compound; space group; system; functional; remark; result; experiment
IrMo2TiO8; P2/m, no. 10; -; TPSS; -; "density of states within about 0.4 eV of the Fermi energy 0.344 states/eV per atom; degree of spin polarisation around E_F 67.55 %; maximum site-projected spin moment 1.308 μ_B"; -
Ti2CN; Cmmm; -; r2SCAN+rVV10; -; density of states within about 0.4 eV of the Fermi energy 0.295 states/eV per atom; -
manganese diselenide; Pa-3, no. 205; -; LDA; -; "density of states within about 0.4 eV of the Fermi energy 0.830 states/eV per atom; degree of spin polarisation around E_F -79.79 %; maximum site-projected spin moment 1.358 μ_B"; MnSe2 (cubic, Pa-3): ordered moment 5 μB (for Mn, 4.2 K)
Sn2GeSi; P3m1, no. 156; neutral tin-site vacancy (V_Sn) (next to 1 Ge and 3 Si), simulation box of 32 atoms; PBEsol; -; density of states within about 0.4 eV of the Fermi energy 0.268 states/eV per atom; -
A15 trivanadium silicide; -; -; PBEsol; doubtful: the average over energy may be far from the value at the Fermi level itself, and can even change the other way; density of states within about 0.4 eV of the Fermi energy 1.171 states/eV per atom; -
Ga4NAs3; Cm, no. 8; germanium atom occupying an arsenic lattice site (Ge_As) (site 2 of 3), 8.33% Ge doping; PBEsol; -; density of states within about 0.4 eV of the Fermi energy 0.131 states/eV per atom; -
Ta2NbWAl12; Pmmm; Zn substituting for Al (site 1 of 6), 1 in 24; LDA; -; density of states within about 0.4 eV of the Fermi energy 0.192 states/eV per atom; -
Al4CuPt; R-3m, no. 166; cadmium atom occupying an aluminum lattice site (Cd_Al) (4-fold site), site fraction 1/16; PBEsol; -; density of states within about 0.4 eV of the Fermi energy 0.350 states/eV per atom; -